DFT results

formula  space group  method  result
Al1 Ga6 Zn1  Amm2, #38  DFT-r2SCAN  mean Bader charge on zinc atoms -0.08 e; mean Bader charge on gallium atoms -0.12 e; mean Bader charge on aluminum atoms 0.82 e
Ag1 Au7 Ba2  P-4m2, #115  DFT-r2SCAN  DOS at the Fermi level 0.23 per eV per atom
GdPd2Cd  P63/mmc  DFT-r2SCAN  magnetic polarization J 1.04 T; electron spin polarisation at εF 5 %
ordered In₀.₈Ga₀.₂I  I4/m, #87  r2SCAN+rVV10  number of electrons in occupied 5s states per In atom 1.9; occupied In 5s band centre relative to the VBM -3.45 eV; number of electrons in occupied 5p states per In atom 1.0; number of electrons in occupied 4s states per Ga atom 2.0; occupied Ga 4s band centre relative to the VBM -4.33 eV; number of electrons in occupied 4p states per Ga atom 1.1
Al5 Co1  I4/mcm, #140  DFT-r2SCAN  reflectance at 450 nm 61 %; reflectance at 550 nm 56 %; reflectance at 633 nm 58 %; reflectance at 650 nm 59 %
O1 Sc4 Y1  Cmcm, #63  DFT-r2SCAN  electric field gradient Vzz at Y 4.57 ×10²¹ V/m²; ηQ(Y) 0.42; electric field gradient Vzz at O 2.68 ×10²¹ V/m²; ηQ(O) 0.53; modulus of the oxygen nuclear quadrupole coupling e²Qq/h 1.66 MHz; highest-frequency O NQR line 0.473 MHz
Ag6 Au5 Pt1  C2/m, #12  DFT-r2SCAN  DOS at the Fermi level 0.26 per eV per atom
Dy2InGe2  P4/mbm  DFT-r2SCAN  number of electrons in occupied 5d states per Dy atom 2.2; occupied Dy 5d band center relative to the Fermi level -2.68 eV; number of electrons in occupied 5s states per In atom 1.1; occupied In 5s band center relative to the Fermi level -5.80 eV; number of electrons in occupied 5p states per In atom 2.0; occupied In 5p band center relative to the Fermi level -3.44 eV
LiSrBi  Pnma  r2SCAN+rVV10 shifted to the HSE06 gap  calculated absorption onset relative to the band gap 0.45 eV; lowest photon energy with direct absorption coefficient α_dir ≥ 10 μm⁻¹ 2.10 eV; coefficient of direct absorption for 589 nm light 10 per μm; ideal solar cell efficiency η (thickness L = 0.5 μm, direct absorption) 21.4 %
Mg6InGa  P4/mmm  DFT-r2SCAN  mean atomic volume 21.1 Å^3/atom
La2Ag5Al5  Pmmm  DFT-r2SCAN  formation enthalpy -0.39 eV atom⁻¹
Bi2 N1 Se1 Sr6  P2₁/c, #14  r2SCAN+rVV10  Sr 4d partial density of states at the Fermi level per eV per Sr atom 0.58; Bi 6s partial density of states at the Fermi level per eV per Bi atom 0.070; Bi 6p partial density of states at the Fermi level per eV per Bi atom 0.075; N 2p partial density of states at the Fermi level per eV per N atom 0.027; Se 4p partial density of states at the Fermi level per eV per Se atom 0.025
Ge3 Mg1 Ni1  Cmmm, #65  DFT-r2SCAN  mean atomic volume 17.2 Å^3/atom
VCrMnSi  F-43m  r2SCAN + spin-orbit coupling  orbital moment per V atom (M ∥ a) -0.011 Bohr magnetons; orbital moment per Cr atom (M ∥ a) 0.007 Bohr magnetons; orbital moment per Mn atom (M ∥ a) 0.018 Bohr magnetons; orbital moment per Si atom (M ∥ a) 0.003 Bohr magnetons
Co1 Ni3  P6₃/mmc, #194  DFT-r2SCAN  formation enthalpy 0.02 eV atom⁻¹
Au1 Ni2 Y2  P4/mbm, #127  DFT-r2SCAN  ρλ along the worst axis 13.4 ×10⁻¹⁶ Ω m²
Co1 O6 Rh1 Sr2  C2/m, #12  r2SCAN+U  formation enthalpy -1.95 eV atom⁻¹
Eu4 Na1 S5  I4/m, #87  r2SCAN+rVV10  mean Bader charge on sodium atoms 0.86 e; mean Bader charge on europium atoms 1.58 e; mean Bader charge on sulfur atoms -1.44 e
Co9 Si2 Tb1  I4₁/amd, #141  DFT-r2SCAN  total magnetic moment without the 4f contribution 12.74 μB per formula unit; μ₀M (excl. 4f moments) 1.01 T; percent spin polarization at the Fermi level excluding 4f moments -36
Fr1 O4 Rb1  C2/m, #12  DFT-r2SCAN  magnetic polarization J 0.17 T
Ca3 Cu2  Cmc2₁, #36  r2SCAN+rVV10  average atomic basin volume of calcium from Bader analysis 20.8 Å^3; average atomic basin volume of copper from Bader analysis 34.5 Å^3
Mg2Co3CrS8  R-3m  DFT-r2SCAN  number of electrons in occupied 3d states per Co atom 7.6; occupied Co 3d band centre relative to the VBM -1.41 eV; number of electrons in occupied 3d states per Cr atom 4.7; occupied Cr 3d band centre relative to the VBM -1.89 eV; number of electrons in occupied 3p states per S atom 4.8; occupied S 3p band centre relative to the VBM -3.09 eV
Cr1 Ir5 Rh2  I4/mmm, #139  DFT-r2SCAN  calculated E_gap with SO coupling 0.00 eV
Zr3Fe7ZnAl  R3m  DFT-r2SCAN  mean Bader charge on zirconium atoms 1.31 e; mean Bader charge on iron atoms -0.56 e; mean Bader charge on zinc atoms -0.67 e; mean Bader charge on aluminum atoms 0.67 e
In1 Mg2 N4 P1  Pmn2₁, #31  r2SCAN shifted to the HSE06 gap  refractive index for 589 nm light polarised parallel to the a-axis 2.21; index of refraction along b at a wavelength of 589 nm 2.10; index of refraction along c at a wavelength of 589 nm 2.16
MnNb4S8  P63/mmc  DFT-r2SCAN  average atomic basin volume of manganese from Bader analysis 10.9 Å^3; average atomic basin volume of niobium from Bader analysis 13.0 Å^3; average atomic basin volume of sulfur from Bader analysis 22.6 Å^3
In1 Nb1 O6 Sr2  Fm-3m, #225  DFT-HSE06  calculated minimum direct energy gap 5.25 eV; calculated E_gap with SO coupling 5.23 eV
Al5 La5 Sn1  P-6m2, #187  DFT-r2SCAN  G 32.5 GPa; E-modulus 82.1 GPa; Poisson ratio (ν) 0.26; crystal density 5.41 g/cc; incompressibility K 58.0 GPa; universal anisotropy index A^U 0.20
Se2 Sn1 Sr1  Cm, #8  r2SCAN+rVV10  average atomic basin volume of strontium from Bader analysis 19.4 Å^3; average atomic basin volume of tin from Bader analysis 25.9 Å^3; average atomic basin volume of selenium from Bader analysis 36.1 Å^3
MgAl2  I41/amd  DFT-r2SCAN  G 32.7 GPa; E-modulus 84.6 GPa; Poisson ratio (ν) 0.29; crystal density 2.43 g/cc; incompressibility K 67.6 GPa; universal anisotropy index A^U 0.21
δ-Ni2Al3  P-3m1  DFT-r2SCAN  number of electrons in occupied 3d states per Ni atom 8.9; occupied Ni 3d band center relative to the Fermi level -2.41 eV; number of electrons in occupied 3p states per Al atom 2.3; occupied Al 3p band center relative to the Fermi level -3.82 eV
Ba1 Ho2 O5 Pd1  P4/mbm, #127  DFT-r2SCAN  mean Bader charge on barium atoms 1.53 e; mean Bader charge on holmium atoms 2.16 e; mean Bader charge on palladium atoms 0.74 e; mean Bader charge on oxygen atoms -1.32 e